Computed values

gas-phase reaction ZrEt4 + H2O → ZrEt3(OH) + C2H6
functional: PBE0-D3(BJ)
remark: not checked against measurements
enthalpy change of the reaction at 298 K: -187.4 kJ mol⁻¹
ΔS of reaction at T = 298 K and p = 1 bar: -5 J/(mol K)

gas-phase reaction CH3CHCHC(CH3)O → CH3C(O)CHCHCH2 + H
functional: PBE0-D3(BJ)
remark: not checked against measurements
molar reaction enthalpy at 298 K: 337.4 kJ mol⁻¹
molar reaction entropy at 298 K, 1 bar: 116 J/(mol K)

gas-phase reaction Al(CH3CH(CH2)CH3)2(acac) → AlH(CH3CH(CH2)CH3)(acac) + CH3C(CH2)CH3, acac: acetylacetonate
functional: r2SCAN-D4//PBE0-D3(BJ)
remark: the same calculation in ωB97M-V missed its lab check
molar reaction enthalpy at 298 K: 106.6 kJ mol⁻¹

gas-phase silylation Cu(acac)2 + SiH4 → Cu(SiH3)(acac) + Hacac, Hacac: acetylacetone (enol), acac: acetylacetonate
functional: PBE0-D3(BJ)//ωB97X-D3(BJ)
remark: not checked against measurements
ΔH of reaction at 298 K: 111.4 kJ mol⁻¹

gas-phase reaction Ir(cod)Cp → Ir(cyclo[CH2CH2CHCHCH2CHCHCH])Cp + H, cod: 1,5-cyclooctadiene
functional: RPBE//PBE0-D3(BJ)
remark: not checked against measurements
molar reaction enthalpy at 298 K: 348.3 kJ mol⁻¹

gas-phase reaction Si(NMe2)3(StBu) → Si(NMe2)3(SH) + Me2C=CH2
functional: PBE0-D3(BJ)
remark: not checked against measurements
enthalpy change of the reaction at 298 K: 73.4 kJ mol⁻¹
ΔS of reaction at T = 298 K and p = 1 bar: 205 J/(mol K)

gas-phase silylation reaction SiHCl3 + SiH4 → SiH3SiCl3 + H2
functional: ωB97M-V//ωB97X-D3(BJ)
remark: not checked against measurements
ΔH of reaction at 298 K: 15.1 kJ mol⁻¹
Gibbs free energy of reaction at 100 °C and 1 bar: 21.2 kJ mol⁻¹
Gibbs free energy of reaction at 200 °C and 1 bar: 22.7 kJ mol⁻¹
Gibbs free energy of reaction at 300 °C and 1 bar: 23.9 kJ mol⁻¹
Gibbs free energy of reaction at 400 °C and 1 bar: 24.8 kJ mol⁻¹

gas-phase silylation RuCp2 + SiH4 → Ru(SiH3)Cp + CpH
functional: PW6B95-D3(BJ)//ωB97X-D3(BJ)
remark: not checked against measurements
ΔH of reaction at 298 K: 331.6 kJ mol⁻¹

gas-phase ligand exchange between NbF5 and Al(C2H5)3 to form Nb(C2H5)F4 and Al(C2H5)2F
functional: CCSD(T)//ωB97X-D3(BJ)
remark: not checked against measurements
ΔH of reaction at 298 K: -62.0 kJ mol⁻¹

the gas-phase reaction Cu(acac) + H2O → Cu(OH) + Hacac, acac: acetylacetonato
functional: PBE0-D3(BJ)
remark: not checked against measurements
enthalpy change of the reaction at 298 K: 108.4 kJ mol⁻¹
ΔS of reaction at T = 298 K and p = 1 bar: 34 J/(mol K)

gas-phase CH3CH2I activation by Ni(CO)3 through oxidative addition to yield Ni(C2H5)I(CO)3
functional: ωB97M-V//ωB97X-D3(BJ)
remark: this method missed its lab check on transition metals' reaction enthalpies; the path may end in a higher isomer of the product
ΔH of reaction at 298 K: -7.4 kJ mol⁻¹
Gibbs free energy of reaction at 100 °C and 1 bar: 54.8 kJ mol⁻¹
Gibbs free energy of reaction at 200 °C and 1 bar: 72.1 kJ mol⁻¹
Gibbs free energy of reaction at 300 °C and 1 bar: 89.3 kJ mol⁻¹
Gibbs free energy of reaction at 400 °C and 1 bar: 106.5 kJ mol⁻¹

the gas-phase insertion NbCl5 + SiCl2 → Nb(SiCl3)Cl4
functional: PBE0-D3(BJ)//ωB97X-D3(BJ)
remark: the same calculation in ωB97M-V missed its lab check on transition metals' reaction enthalpies
ΔH of reaction at 298 K: -149.5 kJ mol⁻¹

gas-phase reaction Hf(iBu)4 → HfH(iBu)3 + Me2C=CH2
functional: ωB97M-V//PBE0-D3(BJ)
remark: not checked against measurements
enthalpy change of the reaction at 298 K: 114.8 kJ mol⁻¹
ΔG (298 K, 1 bar): 59 kJ mol⁻¹
ΔG (500 K, 1 bar): 19 kJ mol⁻¹
ΔG (700 K, 1 bar): -22 kJ mol⁻¹

addition reaction MoO2Br2 + HCHO → Mo(HCOO)(OH)Br2 in the gas phase
functional: PBE0-D3(BJ)//ωB97X-D3(BJ)
remark: not checked against measurements
ΔH of reaction at 298 K: -58.4 kJ mol⁻¹

gas-phase reaction Be(OEt)2 → Be(OH)(OEt) + C2H4
functional: ωB97M(2)//PBE0-D3(BJ)
remark: not checked against measurements
enthalpy change of the reaction at 298 K: 51.2 kJ mol⁻¹

the gas-phase ligand exchange TiI4 + SiCl4 → TiClI3 + SiCl3I
functional: CCSD(T)//ωB97X-D3(BJ)
remark: not checked against measurements
ΔH of reaction at 298 K: 16.7 kJ mol⁻¹